Computed values

## hydroxylated hexagonal La2O3(0001), with 10.0 OH per nm², surface O atom (bonded to H and 3 La; donating an H bond to O; 0.8 Å below the adsorbate-free surface's top heavy atom) beside reacted HCOOH (split into CHO2 (on La) and H (on O)), coverage 0.83 per nm²
r2SCAN on r2SCAN+rVV10 geometries results
remark: one of several forms of this termination; the surface is metastable, as it has a lower form; other products may be lower; a little less sure, as it converged slowly
Bader charge on core-ionised O, counting the hole's positive charge: -0.88 e

## monoclinic HfO2 in P21/c, Mg on Hf's site next to Sc on Hf's site, charge -1, atom: O with 1 O at 1.50 Å, 1 Mg at 2.05 Å and 1 Hf at 2.20 Å, 2.1 Å from the defect
DFT-r2SCAN results
ground-state partial charge on oxygen from Bader analysis: -0.74 e
defect-induced change in the Bader charge on oxygen: 0.55 e

## partially F-terminated AlN(0001) (three F to every four top Al atoms), O atom (bonded to C) of intact adsorbed CO, coverage = 1.00/nm2
r2SCAN on r2SCAN+rVV10 geometries results
remark: the slab has an unscreened polarization field; a bond of the surface opens; less sure, as electrons probably drifted into a level that the hole pulls down
Bader charge on core-ionised O, counting the hole's positive charge: -0.58 e
adsorbate's uptake of Bader electrons in response to core ionisation (overstates the charge transfer): 0.43

## hydroxylated (0001) surface of wurtzite ZnO with 5.6 bridging OH groups per nm², surface O atom (bonded to 2 H and Zn; donating 2 H bonds to F; 0.6 Å above the adsorbate-free surface's top heavy atom) beside reacted NF3 (split into NO (with O from the slab, on O) and 3 × F (on Zn)), coverage = 0.92/nm2
r2SCAN on r2SCAN+rVV10 geometries results
remark: the slab has an unscreened polarization field; other products may be lower
Bader effective charge of oxygen in the ground state: -1.33 e
Bader charge on core-ionised O, counting the hole's positive charge: -0.86 e

## hydroxylated anatase TiO$_{2}$ (001) facet with 4.7 singly coordinated OH groups per nm², surface O atom (bonded to H and Ti, and to Ti of the adsorbate; 0.3 Å above the adsorbate-free surface's top heavy atom) beside the adsorbed product of the step O-H* + TiBr4 → O-TiBr3* + HBr, coverage = 0.78/nm2
r2SCAN on r2SCAN+rVV10 geometries results
remark: the real surface's full reconstruction is left out; the product may have lower forms
Bader effective charge of oxygen in the ground state: -1.26 e
Bader charge on core-ionised O, counting the hole's positive charge: -0.83 e

## ZrO$_{2}$(-111) (monoclinic, hydroxylated, 2.3 terminal OH + 2.3 bridging OH + 2.3 H$_{2}$O per nm²), surface O atom (bonded to Zr, and to Si of the adsorbate; accepting an H bond from O; 0.3 Å below the adsorbate-free surface's top heavy atom) beside the adsorbed product of the step O-H* + SiH3(NiPr2) → O-SiH3* + HNiPr2, coverage = 0.75/nm2
r2SCAN on r2SCAN+rVV10 geometries results
remark: the product may have lower forms
Bader effective charge of oxygen in the ground state: -1.51 e
Bader charge on core-ionised O, counting the hole's positive charge: -0.88 e

## an extra O atom in amorphous Mo2C, in one cell, at the most stable site, with nearby atoms Mo 2.05, Mo 2.06, Mo 2.10, Mo 2.11 Å away
DFT-r2SCAN results
remark: a most stable site has a host atom moved to another place, and a lower one may have been missed; a learned potential made the glass
Bader charge Q$_{B}$ of oxygen: -1.22 e
approximate partial molar volume of oxygen (per atom): 6.9 Å^3
max. host atom displacement (C moves most): 2.93 Å

## α-cristobalite SiO2(101) with 4.9 single silanols per nm², surface O atom (bonded to Si, and to Sb of the adsorbate; 0.4 Å below the adsorbate-free surface's top heavy atom) beside the adsorbed product of the step O-Sb(OEt)2* + Te(SiMe3)2 → O-Sb(OEt)(Te(SiMe3))* + SiMe3(OEt) (earlier: Sb(OEt)3 binds at O-H and loses OEt as EtOH), coverage 0.61 per nm²
r2SCAN on r2SCAN+rVV10 geometries results
remark: the product may have lower forms; less sure, as electrons probably drifted into a level that the hole pulls down
Bader charge on core-ionised O, counting the hole's positive charge: -0.86 e

## zircon (ZrSiO$_{4}$), F–vacancy complex (F$_\text{O}$–V$_\text{Zr}$), in the q = -3 charge state
DFT-r2SCAN results
q$_{Bader}$(O) averaged over 2 atoms 3.3 Å from the defect center: -1.49 e
Bader effective charge of an individual O atom at a distance of 3.4 Å from the defect center: -1.45 e
Bader effective charge of an individual Si atom at a distance of 3.4 Å from the defect center: 3.19 e
q$_{Bader}$(O) averaged over 3 atoms 3.5 Å from the defect center: -1.50 e

## (NH$_{2}$ + H)/Si(100)-(2×1) (one pair per dimer, all NH$_{2}$ on one side of the row), O atom (bonded to C and Al; accepting an H bond from N) of intact adsorbed AlMe2(OiPr), coverage = 0.85/nm2
r2SCAN on r2SCAN+rVV10 geometries results
Bader effective charge of oxygen in the ground state: -1.38 e
Bader charge on core-ionised O, counting the hole's positive charge: -0.79 e
adsorbate's uptake of Bader electrons in response to core ionisation (overstates the charge transfer): 0.10

## cubic scandium(III) oxide in No. 206, Zr–H complex (Zr$_\text{Sc}$–H$_\text{i}$), defect charge 0, Sc site with CN = 6, host d(Sc–O) = 2.08–2.16 Å
DFT-r2SCAN results
Bader effective charge of an individual O atom at a distance of 3.0 Å from the defect center: -1.37 e
q$_{Bader}$(O) averaged over 3 atoms 3.2 Å from the defect center: -1.37 e
Bader effective charge of an individual Sc atom at a distance of 3.3 Å from the defect center: 2.07 e
Bader effective charge of an individual Sc atom at a distance of 3.6 Å from the defect center: 2.08 e
Bader effective charge of an individual Sc atom at a distance of 4.2 Å from the defect center: 2.08 e
Bader effective charge of an individual Sc atom at a distance of 5.1 Å from the defect center: 2.08 e

## bare Pnma-NiSi(010) (shortest cell edge along b), O atom (bonded to C; O-C 1.16 Å; one of 3 alike) of intact adsorbed Ni(CO)4, coverage = 0.89/nm2
r2SCAN on r2SCAN+rVV10 geometries results
remark: the thin slab distorts; the surface is metastable, as it has a lower form; partly dissociated, with a bond stretched by over 18%; at best metastable, as a reacted form is lower
Bader effective charge of oxygen in the ground state: -1.14 e
Bader charge on core-ionised O, counting the hole's positive charge: -0.75 e
adsorbate's uptake of Bader electrons in response to core ionisation (overstates the charge transfer): 0.96
spread of the O 1s initial-state shifts across like atoms (highest minus lowest): 0.37 eV